{"formula": "anatase TiO2 supercell of 16 formula units containing 1 substitutional Be (Ti site) and 1 interstitial Be", "case": "space group P1, lowest-energy configuration sampled, fully relaxed at zero pressure, a ≤ b in the parent anatase frame, single domain, strain held fixed, 0 K", "xc": "DFT-PBEsol", "remark": "the same calculation in r2SCAN+rVV10 missed its lab check; the cell is polar, so this may be a frozen ferroelectric's response", "εr along b between E = −1 and +1 MV/cm": 58.0, "polarisation response to a 1 MV/cm field along b, in the less polarisable sense [μC/cm²]": 4.91, "stored energy density at 1 MV/cm along the b axis for the stiffer field polarity [J/cm³]": 2.42, "field-induced polarization at 1 MV/cm along b in the softer sense [μC/cm²]": 5.17, "ESD at 1 MV/cm along b (softer bias polarity) [J/cm³]": 2.60}
{"formula": "3-atom W cluster on the hydroxylated α-Al2O3(0001) surface (bridging OH density 15.3 nm⁻²)", "case": "unreacted adsorbed state", "xc": "rev-vdW-DF2", "remark": "the same calculation in r2SCAN+rVV10 missed its lab check; rests on an intact structure that is metastable against reacting with the surface; the flat form isn't level", "energy of the heaped or upright form less the flat-lying form [eV]": -0.11}
{"formula": "gaseous TaF5⁺", "case": "doublet, cation of: tantalum pentafluoride", "xc": "ωB97X-D3(BJ)", "smallest tantalum–fluorine internuclear separation (central atom to ligand) [Å]": 1.809, "center-to-ligand d_max(Ta–F) [Å]": 2.568, "F-Ta-F bond angle (min.) [°]": 71, "largest ∠F–Ta–F [°]": 176}
{"formula": "2H-WS2", "sg": "P6_3/mmc", "case": "Be replacing W", "xc": "DD-RSH-CAM", "remark": "a lower state may be missing", "trap level Et − Ev (0/-) [eV]": 0.35, "trap depth Ec − Et (0/-) [eV]": 1.27, "trap level Et − Ev (-/2-) [eV]": 1.06, "trap depth Ec − Et (-/2-) [eV]": 0.56}
{"formula": "Si(100)-(2×1), with one H on each dimer atom", "case": "reaction Si-H* + B2H6 → Si-B2H5* + H2 (ligand exchange on a hydrogen-ended surface), 1.18 nm² cell", "xc": "transition-state theory on ωB97M-V//r2SCAN+rVV10", "remark": "not checked against measurements; other bonds change too", "common logarithm of the barrier-crossing frequency per free site, in s⁻¹, from the gas at 1 Torr and 100 °C": -14.2, "common logarithm of the barrier-crossing frequency per free site, in s⁻¹, from the gas at 1 Torr and 200 °C": -10.6, "common logarithm of the barrier-crossing frequency per free site, in s⁻¹, from the gas at 1 Torr and 300 °C": -8.2, "common logarithm of the barrier-crossing frequency per free site, in s⁻¹, from the gas at 1 Torr and 400 °C": -6.5, "log10 of the rate coefficient in s⁻¹ for crossing the barrier out of the adsorbed state at 100 °C": -7.1, "log10 of the rate coefficient in s⁻¹ for crossing the barrier out of the adsorbed state at 200 °C": -3.0}
{"formula": "low-k organosilicate glass (SiCOH) with a 2:3 CH3:Si ratio (Si27C18O45H54 supercell)", "case": "reaction Si-CH3 + HBr → Si-Br + CH4 of one molecule with one Si-CH3 bond, attack on Si bonded to 3 O and 1 C, cleaving one typical 1.84 Å bond to C that carries 3 H and 1 Si, at 110°, 112° and 112° to that bond", "xc": "r2SCAN+rVV10", "remark": "this method missed its lab check on reaction energies; the glass is a bond-switching model", "ΔEr (free gas + empty glass → reacted glass + free gaseous byproduct, < 0 if favorable) [eV]": -0.99}
{"formula": "the reaction Al(N(CH3)2)(C2H5)* → Al(C2H5)* + N(CH3)2* on Al-terminated Al3Ta(110)", "xc": "r2SCAN+rVV10//rev-vdW-DF2", "remark": "the same calculation in rev-vdW-DF2 missed its lab check", "activation barrier relative to the adsorbed reactant [eV]": 1.03}
{"formula": "α-AlF3(01-12) at its fivefold-coordinated site", "case": "reaction Al* + F* + HNMe2(g) → Al(NMe2)* + HF(g) at a top Al atom (originally bonded to 5 F), 1.92 nm² supercell", "xc": "HSE06-D3(BJ)//r2SCAN+rVV10", "remark": "not checked against measurements; a state may be metastable", "ΔE of ligand uptake [eV]": 1.22}
{"formula": "reaction Ir(acac)(CO)2* → Ir(CH3C(O)CHC(CH2)O)(CO)2* + H* on Si-terminated IrSi(011) (axes b < a < c)", "case": "acac: acetylacetonate", "xc": "harmonic transition-state theory on optB88-vdW//rev-vdW-DF2", "remark": "the same calculation in rev-vdW-DF2 missed its lab check on barriers; a bond is so stretched that an adsorbate may be little more than its pieces", "log10 of the reverse rate constant in s⁻¹ at 300 °C, per site at unit coverages": 6.0}
{"formula": "AlMe3 adsorbed on bare wurtzite ZnO(10-10)", "case": "not dissociated, surface concentration 0.75E14 cm-2", "xc": "r2SCAN+rVV10", "remark": "not checked against measurements; at best metastable, as a reacted form is lower in r2SCAN+rVV10", "adsorption energy relative to ½ Al2Me6 [eV]": -1.93}
{"formula": "Si in place of Hf at the head-to-tail 90° domain wall on (011) in polar orthorhombic (Pca21) Hf0.5Zr0.5O2", "case": "a twin that exchanges b and c, by the operation (a,c,b), cations ordered in planes that alternate along a, charge 0, defect at (0, 0, 0) of the non-polar parent's cell, one defect per 75 Å² of wall, wall moving with oxygen staying in its cation tetrahedron", "xc": "r2SCAN+rVV10", "remark": "not checked against measurements; the wall slides freely from some places; only estimated from the clean wall's barrier", "overall energy barrier for the domain wall to pass the defect, easier direction [eV]": 0.633, "ΔE_barrier for the DW to pass the defect, overall, harder direction [eV]": 0.633}
{"formula": "bare GaAs(001)-c(4×4)α", "case": "reaction PH3(g) → PH2* + H* (dissociative adsorption; PH2 goes to the Ga atom and H to the As atom) at the two atoms of one dimer (bare Ga and bare As), central member of a block of dimers, supercell area 1.28 nm²", "xc": "r2SCAN+rVV10", "P-Ga internuclear distance across the new bond in the optimized product structure [Å]": 2.32, "H-As internuclear distance across the new bond in the optimized product structure [Å]": 1.51}
{"formula": "reduced-density amorphous InGaZnO4 (ρ = 4.75 g cm⁻³)", "case": "O atom (neighbours In at 2.13 Å (which has 4 O), In at 2.13 Å (5 O), Zn at 2.17 Å (4 O), In at 2.27 Å (5 O); 2.28 Å from the defect) at an O vacancy (charge +2; the missing O was bonded to 3 In and 1 Ga; nearest metals In at 2.4 Å, In at 2.6 Å, Ga at 2.7 Å, In at 3.0 Å and Zn at 3.6 Å)", "xc": "r2SCAN ΔSCF", "remark": "not checked against measurements; a learned potential made the glass; the structure isn't a minimum in HSE06; includes a lasting rearrangement of the glass; without the cell's charged background, about 0.2 eV higher per unit of positive charge", "O 1s BE shift vs. mean O BE of the defect-free film [eV]": 0.27}
{"formula": "isolated neutral Ti–Kr atom pair", "case": "lowest state found, referenced to the free atoms", "xc": "scalar-relativistic CCSD(T)", "remark": "not checked against measurements", "pair potential V(r) at r = 1.5 Å [eV]": 20.13, "pair potential V(r) at r = 1.6 Å [eV]": 14.05, "pair potential V(r) at r = 1.8 Å [eV]": 6.813, "pair potential V(r) at r = 2 Å [eV]": 3.333, "pair potential V(r) at r = 2.2 Å [eV]": 1.715, "pair potential V(r) at r = 2.4 Å [eV]": 0.973}
{"formula": "a single Ta adatom on Al(111)", "xc": "DFT-PBEsol", "remark": "the same calculation in r2SCAN+rVV10 missed its lab check on barriers; the search for paths was incomplete; a saddle lies slightly off the traced path", "hopping barrier along the easiest diffusion direction [eV]": 0.098, "E_exch, barrier for swapping with a top-layer atom [eV]": 0.228}
{"formula": "Ag_3 on α-cristobalite SiO2(101) with 4.9 F/nm²", "case": "most stable cluster geometry obtained, surface reaction not included", "xc": "r2SCAN+rVV10", "remark": "this method missed its lab check", "Eb/n relative to isolated adatoms (positive = attractive) [eV]": 0.92, "detachment energy of one atom to an isolated adatom [eV]": 0.97, "formation energy per atom with respect to bulk metal [eV]": 2.01, "binding energy per atom relative to free atoms (positive = bound) [eV]": 1.16}
{"formula": "amorphous In-Ga oxide (In:Ga = 1:2)", "case": "Ga atom (neighbours O at 1.82, 1.82 and 1.88 Å; nearest metal In at 3.01 Å; 1.71 Å from the defect) with the most spin in its sphere at an O vacancy (charge +1; the missing O was bonded to 2 In and 2 Ga; nearest metals Ga at 1.7 Å, In at 2.0 Å, In at 2.4 Å, Ga at 2.5 Å and Ga at 3.4 Å)", "xc": "LAK on r2SCAN geometries", "remark": "a learned potential made the glass; this form is never the stable one in HSE06", "Ns↑ − Ns↓ in the atom's PAW sphere [electrons]": 0.059, "l = 1 projected spin population in the atom's PAW augmentation sphere [electrons]": 0.094, "d-projected spin population within the atomic PAW sphere [electrons]": 0.011}
{"formula": "a-InGaO (In:Ga = 1:1)", "case": "O atom (bonded to 2 In and 2 Ga at 1.93 to 2.15 Å), pristine structure from quench run 1", "xc": "LAK on r2SCAN geometries", "remark": "such values missed their lab check; a learned potential made the glass", "electric quadrupole coupling constant C_Q of the O-17 nucleus [MHz]": -1.69}
{"formula": "gas-phase silylation reaction SiHCl3 + Si2H6 → SiH3SiCl3 + SiH4", "xc": "PBE0-D3(BJ)//ωB97X-D3(BJ)", "remark": "not checked against measurements", "activation enthalpy ΔH‡ at 298 K for the singlet pathway from isolated reactants [kJ mol⁻¹]": 232.7}
{"formula": "gaseous Ir(EtCp)(C2H4)2", "case": "name: (ethylcyclopentadienyl)bis(ethylene)iridium", "xc": "ωB97M-V//ωB97X-D3(BJ)", "remark": "not checked against measurements", "VIE [eV]": 7.41, "ionization energy (adiabatic) [eV]": 6.83}
{"formula": "polar Pca2₁ phase of Hf0.5Zr0.5O2 with 3.12 cat.% Al and 3.12 cat.% Ta", "case": "0 GPa, Hf15Zr15AlTaO64 quasirandom supercell, single configuration", "xc": "DFT (LDA)", "remark": "not checked against measurements", "orientationally averaged ε∞": 5.32}
{"formula": "slab model of the orthorhombic Pca21 HfO2 (101) surface (free-standing, 8 cation layers)", "case": "polar c direction, ε∥ = +3% (biaxial), each 39 Å² cell carrying 1 extra OH⁻ on its positive surface and 1 extra H⁺ on its negative surface", "xc": "one-shot HSE06 on r2SCAN+rVV10 orbitals and geometries", "remark": "not checked against measurements; sensitive to the arrangement of H; the k-mesh can miss a band edge", "electron affinity (EA) based on the bulk conduction band edge, on the face with positive polarisation charge [eV]": 2.34, "electron affinity E_vac − EC (bulk EC, surface with negative bound polarization charge) [eV]": 0.58}
{"formula": "electron-attachment-induced dissociation of N2H2 gas into the NH⁻ anion and neutral NH", "case": "parent molecule: diazene", "xc": "B2GP-PLYP-D3(BJ)//ωB97X-D3(BJ)", "remark": "not checked against measurements", "reaction threshold energy from thermochemistry at 0 K [eV]": 4.80}
{"formula": "ZrO2:Mg (Pca2₁, 3.12% cation-site substitution, 1.56% of O sites vacant for charge balance)", "case": "coherently strained (111) film, -1% biaxial, disorder represented by one Zr31MgO63 quasirandom cell, single ferroelectric domain, 1-axis long, 3-axis parallel to the fluorite-referenced polarization", "xc": "DFT-PBEsol", "remark": "not checked against measurements", "out-of-plane d33,f of a substrate-clamped film [pm/V]": -2.70}
{"formula": "hydrolysis of the Si–O bond of Si(OH)3-OH in aqueous solution", "case": "extra explicit H2O: 3, medium: pure water, mechanism: associative", "xc": "DLPNO-CCSD(T)/CBS//B3LYP-D4 plus ωB97M-V/SMD solvation", "remark": "this method missed its lab check; the change with temperature is unreliable", "log10 of the reaction rate per bond in 1/s from the Eyring equation for pure water at 80 °C": -3.7, "log10 of the reaction rate per bond in 1/s from the Eyring equation for pure water at 160 °C": -2.5}
{"formula": "gaseous GeH2(NHMe2)", "xc": "PBE0-D3(BJ)", "Ge-H internuclear separation (center-ligand) [Å]": 1.596, "Ge-N internuclear separation (center-ligand) [Å]": 2.140, "IAO charge on the central Ge [e]": -0.03, "Bader charge of the central Ge atom [e]": 0.74}
{"formula": "C_P in free-standing monolayer phosphorene", "xc": "rev-vdW-DF2", "remark": "depends on the cell's size; such values missed their lab check", "trap level Et − Ev (+/0) [eV]": -0.21, "trap depth Ec − Et (+/0) [eV]": 1.00, "(+1/0) charge transition level relative to the vacuum level [eV]": -5.37}
{"formula": "isolated neutral Ni–Kr atom pair", "case": "energetically lowest electronic state obtained", "xc": "scalar-relativistic r2SCAN", "HOMO level at 0.25 Å separation [eV]": -2.86, "HOMO level at 0.3 Å separation [eV]": -2.16, "HOMO level at 0.35 Å separation [eV]": -5.12, "HOMO level at 0.4 Å separation [eV]": -4.24, "HOMO level at 0.45 Å separation [eV]": -3.87, "HOMO level at 0.5 Å separation [eV]": -2.97}
{"formula": "dissociation of cyclo[CH2CHCHCHCHCHCHCH]* into cyclo[CCHCH2CHCHCHCHCH]* and H* on the Al-terminated (001) slab of θ-CuAl2", "xc": "r2SCAN+rVV10//rev-vdW-DF2", "remark": "not checked against measurements", "surface reaction energy ΔE, each adsorbate in its own cell [eV]": 0.58}
{"formula": "C on Si's site near the interface of SiO2 on the polar faces of 4H-SiC", "case": "5.8 Å into the 4H-SiC from interface 1, the Si face, (0001), of 4H-SiC against SiO2, at a site bonded to 4 C, Fermi level at the VBM of 4H-SiC, against graphite and Si", "xc": "DFT-r2SCAN", "remark": "one site in one model; not checked against measurements", "formation energy, charge state +1 [eV]": 3.92, "formation energy, charge state 0 [eV]": 3.55}
{"formula": "SiH2Cl2 adspecies on the Si termination of Mo5Si3(110)", "xc": "detailed balance with unit sticking on r2SCAN+rVV10//rev-vdW-DF2", "remark": "the same calculation in rev-vdW-DF2 missed its lab check on binding energies", "log10 of the rate constant for desorption in s⁻¹ at 200 °C": 1.0, "log10 of the rate constant for desorption in s⁻¹ at 300 °C": 3.7, "log10 of the rate constant for desorption in s⁻¹ at 400 °C": 5.6}
{"formula": "a-Si3N4 with 4.3 NH2/nm² and 4.3 NH/nm²", "case": "reaction N-H* + MoO2Cl2 → N-MoO2Cl* + HCl at a full inhibitor layer of CF3COOH (bound by CF3COOH + NH2* → C2O2F3* + NH3; 3.4 per nm²), less one molecule per cell,, 1.16 nm² slab cell, gas phase at 10 Pa", "xc": "transition-state theory on optB88-vdW//r2SCAN+rVV10", "remark": "not checked against measurements; its edge-sharing tetrahedra may be unusually reactive; one patch of a glass that a learned potential made; the slab has a lower form; with estimated vibrations", "Arrhenius activation energy at 400 °C, relative to the adsorbed state [eV]": 1.14, "decadic logarithm of the rate coefficient in s⁻¹ for reaction out of the adsorbed state at 400 °C": 4.7, "log kb (base 10, backward reaction, s⁻¹) at 400 °C": 12.7, "log10 of the fraction of impinging molecules that react at 400 °C": -5.7}